DFT results

Rb6KO (space group #15) by DFT (r2SCAN) => theoretical density 1.76 g cm⁻³, signed distance to the hull of all other phases (positive above) 16 meV atom⁻¹, cohesion energy 1.43 eV/atom, DOS at the Fermi level 0.57 per eV per atom
ZnIn3AsSe4 (space group #1) by r²SCAN+rVV10 => theoretical density 5.42 g cm⁻³, signed distance to the hull of all other phases (positive above) 6 meV atom⁻¹, cohesion energy 3.26 eV/atom
NaHo4S5 (space group Immm) by DFT (r2SCAN) => theoretical density 6.73 g cm⁻³, signed distance to the hull of all other phases (positive above) 1 meV atom⁻¹, DOS at the Fermi level 0.29 per eV per atom
Ti3TlN (space group #63) by DFT (r2SCAN) => theoretical density 7.91 g cm⁻³, signed distance to the hull of all other phases (positive above) -4 meV atom⁻¹, cohesion energy 5.09 eV/atom, DOS at the Fermi level 0.68 per eV per atom
Hf2ZrC3 (space group #164) by DFT (r2SCAN) => theoretical density 10.56 g cm⁻³, signed distance to the hull of all other phases (positive above) 3 meV atom⁻¹, cohesion energy 7.93 eV/atom, DOS at the Fermi level 0.12 per eV per atom
Ga4TiO8 (space group C2/m) by DFT (r2SCAN) => theoretical density 5.18 g cm⁻³, signed distance to the hull of all other phases (positive above) 5 meV atom⁻¹, cohesion energy 5.31 eV/atom
Hf (space group Im-3m) by DFT (r2SCAN) => theoretical density 13.38 g cm⁻³, signed distance to the hull of all other phases (positive above) 208 meV atom⁻¹, cohesion energy 6.15 eV/atom, DOS at the Fermi level 1.79 per eV per atom [lab value: density = 12.61 g/cm³ (bcc, 2273 K); Hf (P63/mmc): cohesive energy = 619.2 kJ/mol, or 6.418 eV per atom (enthalpy of atomisation)]
Ca4Fe9O17 (space group #1) by r²SCAN+U => theoretical density 4.36 g cm⁻³, signed distance to the hull of all other phases (positive above) 13 meV atom⁻¹
ZrSn2 (space group #70) by r²SCAN+rVV10 => theoretical density 8.08 g cm⁻³, signed distance to the hull of all other phases (positive above) -79 meV atom⁻¹, cohesion energy 4.80 eV/atom, DOS at the Fermi level 0.33 per eV per atom
SrPd2Al (space group #59) by DFT (r2SCAN) => theoretical density 6.16 g cm⁻³, signed distance to the hull of all other phases (positive above) 9 meV atom⁻¹, cohesion energy 4.18 eV/atom, DOS at the Fermi level 0.32 per eV per atom
α-VTeO4 (space group #14) by r²SCAN+U+rVV10 => theoretical density 5.19 g cm⁻³, signed distance to the hull of all other phases (positive above) 15 meV atom⁻¹
NiCoS4 (space group #14) by DFT (r2SCAN) => theoretical density 4.63 g cm⁻³, signed distance to the hull of all other phases (positive above) 7 meV atom⁻¹, cohesion energy 3.97 eV/atom, DOS at the Fermi level 0.16 per eV per atom
TiSnSi (space group #15) by DFT (PBEsol) => theoretical density 6.27 g cm⁻³, signed distance to the hull of all other phases (positive above) 254 meV atom⁻¹, DOS at the Fermi level 0.41 per eV per atom
LiAsF6·3H2O (space group #186) by r²SCAN+rVV10 => theoretical density 2.65 g cm⁻³, signed distance to the hull of all other phases (positive above) -4 meV atom⁻¹, cohesion energy 3.72 eV/atom
Ni2In-type MnPtGa by DFT (r2SCAN) => theoretical density 11.75 g cm⁻³, signed distance to the hull of all other phases (positive above) -38 meV atom⁻¹, cohesion energy 4.57 eV/atom, DOS at the Fermi level 0.30 per eV per atom
TiCuSi (space group #62) by DFT (r2SCAN) => theoretical density 5.68 g cm⁻³, signed distance to the hull of all other phases (positive above) -39 meV atom⁻¹, cohesion energy 4.99 eV/atom, DOS at the Fermi level 0.56 per eV per atom
MgCd2Te3 (space group Cc) by r²SCAN+rVV10 => theoretical density 5.12 g cm⁻³, signed distance to the hull of all other phases (positive above) 2 meV atom⁻¹, cohesion energy 2.68 eV/atom
Zn2GeSiP4 (space group #82) by r²SCAN+rVV10 => theoretical density 3.84 g cm⁻³, signed distance to the hull of all other phases (positive above) 0 meV atom⁻¹, cohesion energy 3.64 eV/atom
rock-salt LuTe (space group #225) by DFT (r2SCAN) => theoretical density 9.21 g cm⁻³, signed distance to the hull of all other phases (positive above) 89 meV atom⁻¹, cohesion energy 4.53 eV/atom, DOS at the Fermi level 0.54 per eV per atom
BaZrO3 (space group #140) by DFT (r2SCAN) => theoretical density 6.18 g cm⁻³, signed distance to the hull of all other phases (positive above) -52 meV atom⁻¹, cohesion energy 6.85 eV/atom [lab value: BaZrO3 (cubic perovskite, Pm-3m): density = 6.24 g/cm³]
chalcopyrite GaAlAs2 (space group #122) by r²SCAN+rVV10 => theoretical density 4.52 g cm⁻³, signed distance to the hull of all other phases (positive above) 4 meV atom⁻¹, cohesion energy 3.74 eV/atom
TaNi6In (space group #123) by DFT (r2SCAN) => theoretical density 10.97 g cm⁻³, signed distance to the hull of all other phases (positive above) -13 meV atom⁻¹, cohesion energy 5.02 eV/atom, DOS at the Fermi level 0.13 per eV per atom
C15 LuNi2 by DFT (r2SCAN) => theoretical density 11.31 g cm⁻³, signed distance to the hull of all other phases (positive above) -30 meV atom⁻¹, cohesion energy 5.01 eV/atom, DOS at the Fermi level 0.57 per eV per atom
Tm2TeO6 (space group #136) by DFT (r2SCAN) => theoretical density 7.92 g cm⁻³, signed distance to the hull of all other phases (positive above) 55 meV atom⁻¹